LiAu3 in Pm-3m
functional: r2SCAN meta-GGA
remark: doubtful
DOS near EF (about ±0.2 eV): 0.255 states/eV per atom

osmium silver sulfide OsAgS₃ in R3c, -2% biaxial strain in the (0001) plane
functional: DFT (PBE)
DOS near EF (about ±0.2 eV): 0.665 states/eV per atom
energy difference ΔE with respect to the unstrained lattice: 5.733 meV per atom
direction-averaged in-plane stress σip (positive for tension): -2.626 GPa

Bi2 Cl2 Sb1 Ta1 in P6̄m2
functional: rev-vdW-DF2
DOS near EF (about ±0.2 eV): 0.443 states/eV per atom

hafnium zirconium vanadium silicide HfZrV₂Si₄ in Pmm2, at 10 GPa
functional: LAK
DOS near EF (about ±0.2 eV): 0.400 states/eV per atom

HfMoNbN3 in Imm2, at 16 GPa
functional: DFT (PBEsol)
DOS near EF (about ±0.2 eV): 0.384 states/eV per atom

Br1 Li1 N1 V1 in P6̄m2
functional: PBE+D3(BJ)
DOS near EF (about ±0.2 eV): 0.420 states/eV per atom
electron spin polarization in an energy window around EF: -3.86 %
largest on-site spin moment: 0.804 μB

NbW₄ intermetallic in Fmmm, -3% uniaxial strain along [010], other dimensions held
functional: DFT-LDA
DOS near EF (about ±0.2 eV): 0.416 states/eV per atom

molybdenum cobalt boride MoCo₂B₄ in Immm, +3% biaxial strain in the (010) plane
functional: r2SCAN meta-GGA
DOS near EF (about ±0.2 eV): 0.264 states/eV per atom

omega-phase Zr
functional: rev-vdW-DF2
DOS near EF (about ±0.2 eV): 1.023 states/eV per atom
average band velocity magnitude at EF: 3.281 10⁵ m/s

PtAgCuAl intermetallic in Pmmm, at 9 GPa
functional: WC
DOS near EF (about ±0.2 eV): 0.365 states/eV per atom

platinum arsenide PtAs₂ in Pnnm
functional: r2SCAN meta-GGA
DOS near EF (about ±0.2 eV): 0.088 states/eV per atom

MnFe3B4 in Pm, -2% biaxial strain in the (001) plane
functional: DFT-LDA
DOS near EF (about ±0.2 eV): 0.664 states/eV per atom
electron spin polarization in an energy window around EF: -63.78 %
largest on-site spin moment: 1.525 μB

Cd2SSe in Pmmn, at 1.5 GPa
functional: optB88-vdW
remark: doubtful
DOS near EF (about ±0.2 eV): 0.092 states/eV per atom

CrFe2Al in Fm-3m
functional: DFT (PBEsol)
DOS near EF (about ±0.2 eV): 1.032 states/eV per atom
average band velocity magnitude at EF: 1.243 10⁵ m/s
electron spin polarization in an energy window around EF: 82.64 %
largest on-site spin moment: 0.973 μB
direction-averaged Drude plasma frequency: 2.271 eV
orientation-averaged ρλ product: 15.04 10⁻¹⁶ Ω m²

O3 S3 W2 in Cmm2, at 4 GPa
functional: rev-vdW-DF2
DOS near EF (about ±0.2 eV): 0.143 states/eV per atom

Ag₃Cd intermetallic in Pnnm, -1% biaxial strain in the (100) plane
functional: DFT (PBEsol)
DOS near EF (about ±0.2 eV): 0.266 states/eV per atom
energy difference ΔE with respect to the unstrained lattice: 1.839 meV per atom
direction-averaged in-plane stress σip (positive for tension): -1.552 GPa

zirconium tungsten selenide ZrWSe₅ in I4mm, at 1.5 GPa
functional: DFT (PBE)
remark: doubtful
DOS near EF (about ±0.2 eV): 0.549 states/eV per atom

magnesium manganese selenide MgMnSe₂ in Cm, on the lattice of MgMnS2
functional: DFT (PBE)
remark: doubtful
DOS near EF (about ±0.2 eV): 0.303 states/eV per atom

CoAs in P63/mmc
functional: WC
DOS near EF (about ±0.2 eV): 0.621 states/eV per atom
average band velocity magnitude at EF: 4.900 10⁵ m/s

TiTaNbSi3 in I4mm
functional: DFT (PBEsol)
DOS near EF (about ±0.2 eV): 0.632 states/eV per atom
direction-averaged Drude plasma frequency: 4.752 eV
ħω_p,ab: 4.747 eV
Drude plasma frequency for light polarized along c: 4.762 eV
orientation-averaged ρλ product: 10.38 10⁻¹⁶ Ω m²
product of resistivity and electron mean free path in the ab plane: 10.25 10⁻¹⁶ Ω m²

SrIn4 in I4/mmm
functional: DFT (PBEsol)
remark: doubtful
DOS near EF (about ±0.2 eV): 0.274 states/eV per atom

B2 WMo, at 6 GPa
functional: DFT (PBE)
DOS near EF (about ±0.2 eV): 0.494 states/eV per atom
average band velocity magnitude at EF: 6.580 10⁵ m/s

TiCoPtAl intermetallic in Pmmm, -0.8% biaxial strain in the (001) plane
functional: DFT (PBEsol)
DOS near EF (about ±0.2 eV): 0.745 states/eV per atom
average band velocity magnitude at EF: 3.145 10⁵ m/s
electron spin polarization in an energy window around EF: 24.65 %
largest on-site spin moment: 0.844 μB

yttrium cobalt boride YCo₃B₂ in P6/mmm, +1% biaxial strain in the (0001) plane
functional: DFT (PBE)
DOS near EF (about ±0.2 eV): 0.554 states/eV per atom
energy difference ΔE with respect to the unstrained lattice: 2.255 meV per atom
direction-averaged in-plane stress σip (positive for tension): 3.149 GPa

titanium palladium platinum silicide Ti₂PdPtSi₄ in Pm
functional: WC
remark: doubtful
DOS near EF (about ±0.2 eV): 0.307 states/eV per atom

hafnium niobium tantalum silicide HfNb₂TaSi₄ in Pmm2
functional: SCAN
DOS near EF (about ±0.2 eV): 0.416 states/eV per atom

tungsten titanium oxide WTiO₄ in I4̄m2, -2% biaxial strain in the (001) plane
functional: PBEsol+U
DOS near EF (about ±0.2 eV): 0.271 states/eV per atom
energy difference ΔE with respect to the unstrained lattice: 22.30 meV per atom
direction-averaged in-plane stress σip (positive for tension): -16.59 GPa

As1 In2 N1 in R3m
functional: DFT (PBEsol)
DOS near EF (about ±0.2 eV): 0.197 states/eV per atom
average band velocity magnitude at EF: 3.639 10⁵ m/s

titanium bismuth ruthenium oxide TiBiRu₂O₆ in R3, +3% biaxial strain in the (11-20) plane, other dimensions held
functional: vdW-DF-cx
DOS near EF (about ±0.2 eV): 0.557 states/eV per atom
electron spin polarization in an energy window around EF: -61.89 %
largest on-site spin moment: 0.501 μB

titanium molybdenum silicide TiMoSi₂ in P2₁/m, -3.6% uniaxial strain along [001]
functional: revTPSS
DOS near EF (about ±0.2 eV): 0.411 states/eV per atom

body-centered cubic Ti
functional: DFT-LDA
DOS near EF (about ±0.2 eV): 2.156 states/eV per atom
average band velocity magnitude at EF: 3.132 10⁵ m/s

BaCuP in P63/mmc, +1% uniaxial strain along [0001], other dimensions held
functional: r2SCAN meta-GGA
DOS near EF (about ±0.2 eV): 0.181 states/eV per atom